At the a photodiode's simulation (drift-diffusion, with HSE06's gap and carriers and r²SCAN's spectrum) level, stannite Cu2CdSiTe4 [I-42m] shows a photodiode bandwidth of 17.13 GHz, a bandwidth-efficiency product of 15.38 GHz, a saturation current density of 2598.8 A/cm² and a quantum efficiency at 980 nm of 90 %.
At the r²SCAN+DMFT at 600 K with J = 0.1 eV and a fixed double counting level, ScFeCo2 [Fm-3m] (j: 0.1, double counting: fixed, bands: r2scan, kelvin: 600) shows a resistivity's change with a tenth of the assumed scattering rate of 39 % and a paramagnet's electronic thermal conductivity at 600 K by DMFT of 14.3 W/(m K).